DFT results

Si (Fd-3m), cleavage fracture on a (111) plane decorated with C_Si substitutional defects, carbon sheet concentration 1.95/nm², equivalent to 1 in every 4 primitive planar cells, neutral supercell, split at an interlayer distance of 2.36 Å by HSE06 on r2SCAN geometries (remark: not checked against measurements; may depend on the slab's thickness; less certain, as the guest may lift the face's reconstruction) → change in relaxed ideal work of fracture per C atom (energy at the new surface minus that in the bulk, negative if embrittling) -0.50 eV, relative change in relaxed work of separation with respect to the pure crystal -5.1 %, relaxed W_sep (total for the two surfaces) 2.90 J/m²
Co (P63/mmc), cleavage along a (0001) plane decorated with C interstitials, carbon sheet concentration 4.78/nm², equivalent to 1 in every 4 primitive planar cells, neutral supercell, split at an interlayer distance of 1.98 Å by r2SCAN+rVV10 on rescaled PBEsol geometries (remark: not checked against measurements) → change in relaxed ideal work of fracture per C atom (energy at the new surface minus that in the bulk, negative if embrittling) 0.19 eV, relative change in relaxed work of separation with respect to the pure crystal 2.9 %, relaxed W_sep (total for the two surfaces) 5.22 J/m²